Simulation summary

HSE06 on r2SCAN geometries gives an In atom (bonded to 5 O; 3.27 Å from the defect) at an O vacancy with one H 2.8 Å away (charge -1; as H on metal; the missing O was bonded to 3 In; the metals nearest to the vacant site are In at 1.4 Å, Zn at 2.0 Å, Zn at 2.4 Å, In at 2.5 Å and Zn at 3.2 Å) in amorphous In-Zn oxide (In:Zn = 2:1) (remark: such values missed their lab check, which had only other elements; a learned potential made the glass; the structure isn't a minimum in HSE06; it may ionize in a larger cell; metals trap two of the electrons, and in HSE06 such forms are almost never as stable as charge +1; the sign means little, as η is near 1) a C_Q (e²qQ/h) of ¹¹⁵In of 194 MHz.

LAK on r2SCAN geometries predicts that an In atom (with a share of the trapped electrons; neighbours O at 2.13, 2.14 and 2.15 Å; nearest metal Zn at 2.65 Å; 4.02 Å from the defect) at interstitial H (charge -1; as a hydroxyl; nearest metals In at 2.5 Å, In at 2.6 Å, In at 2.6 Å, In at 2.8 Å and In at 2.9 Å) in amorphous oxide of In and Zn in the atomic ratio 5:1 (remark: such values missed their lab check, which had only other elements; a learned potential made the glass; it may ionize in a larger cell; metals trap two of the electrons, and in HSE06 such forms are almost never as stable as charge +1) has a C_Q (e²qQ/h) of ¹¹⁵In of -336 MHz and a quadrupolar asymmetry parameter ηQ of 0.33.

HSE06 on r2SCAN geometries predicts that an In atom (bonded to 6 O; 2.99 Å from the defect) at interstitial H (charge -1; as a hydroxyl; nearest metals Ga at 2.5 Å, In at 2.7 Å, In at 2.8 Å, In at 3.0 Å and In at 3.1 Å) in amorphous oxide of In and Ga in the atomic ratio 2:1 (remark: such values missed their lab check, which had only other elements; a learned potential made the glass; it may ionize in a larger cell; metals trap two of the electrons, and in HSE06 such forms are almost never as stable as charge +1; includes a lasting rearrangement of the glass) has a C_Q (e²qQ/h) of ¹¹⁵In of 332 MHz.

DFT-r2SCAN predicts that an In atom (bonded to 5 O; 3.38 Å from the defect) at an O vacancy holding two H (charge 0; as two H on metals; the missing O was bonded to 4 In; nearest metals In at 2.2 Å, In at 2.2 Å, In at 2.2 Å, In at 2.4 Å and In at 3.7 Å) in amorphous oxide of In and Ga in the atomic ratio 3:1 (remark: such values missed their lab check, which had only other elements; a learned potential made the glass) has a C_Q (e²qQ/h) of ¹¹⁵In of 209 MHz and a quadrupolar asymmetry parameter ηQ of 0.48.

r2SCAN with semicore states predicts that an In atom (bonded to 6 O at 2.16 to 2.34 Å) in amorphous In-Ga-Zn oxide (In:Ga:Zn = 2:3:1) (defect-free, quenched sample 3) (remark: such values missed their lab check, which had only other elements; a learned potential made the glass) has a C_Q (e²qQ/h) of ¹¹⁵In of 109 MHz.

DFT-r2SCAN predicts that an In atom (bonded to 6 O; 3.95 Å from the defect) at an O vacancy with one H 3.3 Å away (charge -1; as H on metal; the missing O was bonded to 3 In; the metals nearest to the vacant site are In at 1.4 Å, In at 1.9 Å, In at 2.3 Å, In at 3.1 Å and In at 3.8 Å) in amorphous form of In2O3 (remark: such values missed their lab check, which had only other elements; a learned potential made the glass; metals trap two of the electrons, and in HSE06 such forms are almost never as stable as charge +1) has a C_Q (e²qQ/h) of ¹¹⁵In of 22 MHz and a quadrupolar asymmetry parameter ηQ of 0.41.